Simulation summary

orthorhombic yttrium fluoride [Pnma], Ni at the Y position (Ni_Y)
functional: DFT (r2SCAN)
remark: this charge state isn't settled
closest nickel–fluorine distance, charge state +3: 1.77 angstrom
Ni displacement from the ideal lattice site, charge state +3: 0.62 angstrom
closest nickel–fluorine distance, charge state +2: 1.77 angstrom
Ni displacement from the ideal lattice site, charge state +2: 0.63 angstrom
closest nickel–fluorine distance, charge state +1: 1.79 angstrom
Ni displacement from the ideal lattice site, charge state +1: 0.57 angstrom